Within r2SCAN+U, orthorhombic Mg14ZnCrO16 in Pmmm, no. 47 is found to have a N_V (300 K) of 6.7e+19 cm⁻³ and a separation of the two highest valence bands in the VBM spin channel of 1.54 eV.
trigonal FeNpI6 in P-31m, no. 162 was studied in r2SCAN+U+rVV10, where its N_V (300 K) equals 1.5e+20 cm⁻³, its separation of the two highest valence bands in the VBM spin channel equals 0.00 eV and its energy distance to the opposite-spin VBM equals 0.07 eV.
Within r2SCAN+rVV10, monoclinic Pb2InPuBr8 in P2/m, no. 10 is found to have a N_V (300 K) of 2.5e+19 cm⁻³, a separation of the two highest valence bands in the VBM spin channel of 0.07 eV and an energy distance to the opposite-spin VBM of 0.19 eV.
Within r2SCAN+U, orthorhombic V2O2(AsO4) in P212121, no. 19 is found to have a N_V (300 K) of 3.4e+20 cm⁻³, a separation of the two highest valence bands in the VBM spin channel of 0.00 eV and an energy distance to the opposite-spin VBM of 2.07 eV.
monoclinic BaZnMnF7 in P21/c, no. 14 was studied in r2SCAN+U, where its N_V (300 K) equals 3.6e+20 cm⁻³, its separation of the two highest valence bands in the VBM spin channel equals 0.00 eV and its energy distance to the opposite-spin VBM equals 0.99 eV.
triclinic V4(P4O13)(PO4)(P2O7) in P-1, no. 2 was studied in r2SCAN+U, where its N_V (300 K) equals 6.4e+20 cm⁻³, its separation of the two highest valence bands in the VBM spin channel equals 0.00 eV and its energy distance to the opposite-spin VBM equals 1.73 eV.
Within DFT-r2SCAN, monoclinic RbCrP2O5S2 in C2, no. 5 is found to have a N_V (300 K) of 3.3e+20 cm⁻³, a separation of the two highest valence bands in the VBM spin channel of 0.05 eV and an energy distance to the opposite-spin VBM of 0.58 eV.
trigonal KTlWF6 in P-31c, no. 163 was studied in r2SCAN+U, where its N_V (300 K) equals 2.2e+20 cm⁻³, its separation of the two highest valence bands in the VBM spin channel equals 0.03 eV and its energy distance to the opposite-spin VBM equals 2.40 eV.
Within DFT-r2SCAN, LaYbO3 perovskite is found to have a N_V (300 K) of 4.1e+19 cm⁻³, a separation of the two highest valence bands in the VBM spin channel of 0.09 eV and an energy distance to the opposite-spin VBM of 0.55 eV.
trigonal Na2(NH3)2B12H12 in P-3m1, no. 164 was studied in r2SCAN+rVV10, where its N_V (300 K) equals 1.8e+21 cm⁻³ and its splitting of the top two valence bands equals 0.00 eV.
Within DFT-r2SCAN, CuRhF6 in R-3 is found to have a N_V (300 K) of 3e+20 cm⁻³, a separation of the two highest valence bands in the VBM spin channel of 0.00 eV and an energy distance to the opposite-spin VBM of 0.26 eV.
Within DFT-r2SCAN, rhombohedral Sr3GdRhO6 in R-3c, no. 167 is found to have a N_V (300 K) of 1.3e+20 cm⁻³, a separation of the two highest valence bands in the VBM spin channel of 0.03 eV and an energy distance to the opposite-spin VBM of 0.04 eV.